Q: What does PET-OMat-S (machine-learned potential) give for Y2Zn2Cu [C2/m]?
A: The volume per atom is 20.9 A^3/atom.

Q: What does HSE06@PBE give for In₆GaAlN₈ [P3m1, trigonal] (under biaxial strain of -1.2% in the (0001) plane)?
A: The computed electronic band gap is 1.29 eV.

Task: estimate the DFT-LDA result for YScIn₂N₄ [I4̄m2, tetragonal].
Answer: average electron effective mass 0.22 m_e

Task: estimate the HSE06+BSE result for IF5 [Cmc21].
Answer: ground-state direct-exciton binding energy 2.918 eV, energy of the first bright exciton 3.696 eV and n(589 nm) with excitonic effects 1.607